Simulation summary

monoclinic Zn₃Se₂S (space group #9) by an optimally tuned hybrid (PBE-based) -> tuned short-range exact-exchange admixture 35.1 %, spatial spread of the Wannier orbital on which the hybrid functional is tuned 2.91 Å²